Simulation summary

compound & case & theory & largest harmonic vibrational wave number ν̃ [cm⁻¹] \\
\hline
aqueous [Au(C5H7O2)(OH)(H2O)2]⁺ & square planar, singlet, ligand bound by 1 C; ligand, in any protonation state: acetylacetonate & B3LYP-D4/C-PCM with no outer waters & 3778 \\
[Cr(C$_2$H$_5$O$_7$P$_2$)(OH)(H$_2$O)$_3$]− in water & octahedral, quartet, ligand bound by 2 phosphoryl O, protonated at alcohol O and phosphoryl O; ligand, in any protonation state: 1-hydroxyethane-1,1-diphosphonate & B3LYP-D4/C-PCM with no outer waters & 3812 \\
monocation [Bi(NO$_3$)$_2$(H$_2$O)$_4$]⁺ in water solution & distorted dodecahedral, singlet, ligand bound by 4 O; ligand, in any protonation state: nitrate & B3LYP-D4/C-PCM with no outer waters & 3806 \\
[Au(CH$_2$N$_5$)$_2$]− in water & linear, singlet, ligand bound by 2 ring N; ligand, in any protonation state: 5-aminotetrazolate & B3LYP-D4/C-PCM with no outer waters & 3653 \\
[FeCl$_2$(OH)(H$_2$O)$_2$]− in water & trigonal bipyramidal, quintet & B3LYP-D4/C-PCM with no outer waters & 3817 \\
monocation [Zn(C$_6$H$_{12}$NO$_4$)(H$_2$O)$_2$]⁺ in water solution & distorted octahedral, singlet, ligand bound by 2 alcohol OH, 1 amine N and 1 carboxyl O, protonated at coordinated alcohol O ×2; ligand, in any protonation state: bicinate & B3LYP-D4/C-PCM with no outer waters & 3828 \\
water-solvated [Ce(H$_3$SiO$_4$)$_2$(OH)(H$_2$O)$_4$] complex & distorted capped trigonal prismatic, doublet, ligand bound by 2 O, protonated at O ×6; ligand, in any protonation state: silicate & B3LYP-D4/C-PCM with no outer waters & 3846 \\
water-solvated [Pt(NO$_3$)(OH)$_3$(H$_2$O)$_2$] complex & octahedral, singlet, ligand bound by 1 O; ligand, in any protonation state: nitrate & B3LYP-D4/C-PCM with no outer waters & 3746 \\
[Au(NO$_3$)$_2$]− in water & linear, singlet, ligand bound by 2 O; ligand, in any protonation state: nitrate & B3LYP-D4/C-PCM with no outer waters & 1520 \\
[Ni(C$_{10}$H$_{12}$N$_2$O$_8$)(OH)]³⁻ in aqueous solution & octahedral, triplet, ligand bound by 2 amine N and 3 carboxyl O; ligand, in any protonation state: ethylenediaminetetraacetate & B3LYP-D4/C-PCM with no outer waters & 3814 \\
water-solvated [Hf(C$_5$HF$_6$O$_2$)(OH)$_3$(H$_2$O)] complex & distorted octahedral, singlet, ligand bound by 2 carbonyl O; ligand, in any protonation state: hexafluoroacetylacetonate & B3LYP-D4/C-PCM with no outer waters & 3848 \\
aqueous [Ru(C$_3$H$_4$N$_2$)$_3$(H$_2$O)$_3$]³⁺ ion & octahedral, doublet, ligand bound by 3 ring N, protonated at ring N ×3; ligand, in any protonation state: imidazole & B3LYP-D4/C-PCM with no outer waters & 3804 \\
water-solvated [As(H$_2$PO$_4$)$_2$(OH)] complex & trigonal pyramidal, singlet, ligand bound by 2 phosphoryl O, protonated at phosphoryl O ×4; ligand, in any protonation state: phosphate & B3LYP-D4/C-PCM with no outer waters & 3725 \\
aqueous [WO(C2H3O2)(OH)2(H2O)2] & distorted octahedral, doublet, ligand bound by 1 carboxyl O; ligand, in any protonation state: acetate & B3LYP-D4/C-PCM with no outer waters & 3820 \\
aqueous [Zr(C7H5O3)(OH)3(H2O)2] & distorted octahedral, singlet, ligand bound by 1 carboxyl O, protonated at phenolic O; ligand, in any protonation state: salicylate & B3LYP-D4/C-PCM with no outer waters & 3845 \\
[Ba(C$_2$O$_4$)(OH)(H$_2$O)$_6$]− in water & distorted dodecahedral, singlet, ligand bound by 1 carboxyl O; ligand, in any protonation state: oxalate & B3LYP-D4/C-PCM with no outer waters & 3848 \\